According to r²SCAN, ordered InSe0.75S0.25 [R3m] (remark: doubtful) has a mean clamped-ion dielectric constant of 6.937 and an orientationally averaged refractive index in the long-wavelength limit of 2.634.